First-principles data

HSE06 predicts that a slab cut parallel to the (110) plane of PtAg (around 8 Å thick, {100} surface in the parent cubic setting, substitutional Cu on the outermost Ag sites) has a work function of 5.0 eV.
GGA-PBEsol predicts that the (10-10) surface of CrRhAs (P-62m) (t_film = 5.5 Å) (remark: not the ground state) has a work function of 4.4 eV.
GGA-PBEsol predicts that the (101) surface of Ti5AlPb2 (I4/mcm) (t_film = 11.6 Å) has a work function of 3.9 eV.
HSE06 predicts that the (001) surface of Pt2Pd8Sn (C2/m) (11.9 Å film) has a work function of 5.0 eV.
rev-vdW-DF2 gives the (10-10) surface of HfPdAs (P-62m) (t_film = 5.7 Å) a work function of 4.0 eV.
LDA predicts that the (110) surface of ordered Hf0.5Ti0.5Si2 (F222) (t_film = 8.4 Å) has a work function of 4.3 eV.
LDA gives a two-dimensional (2D) nanosheet of NbMoS2Se2 (C2/m) (layer number N = 1) (remark: doubtful) a work function of 5.9 eV.
HSE03 gives the (100) surface of Zn2Ga2Al3 (C2/m) (t_film = 5.7 Å) a work function of 4.4 eV.
GGA-PBEsol gives the (100) surface of AuIn8 (I4/mmm) (9.8 Å film) a work function of 3.9 eV.
r²SCAN gives the (110) surface of Sc4PtIn3 (P4/mmm) (t_film = 4.6 Å) a work function of 3.6 eV.
HSE12s gives the (010) surface of Fe3B (Pnma) (16.3 Å film) (remark: doubtful) a work function of 3.6 eV.
r²SCAN predicts that the (100) surface of Ag4Al5 (P-1) (t_film = 4.0 Å) has a work function of 4.3 eV.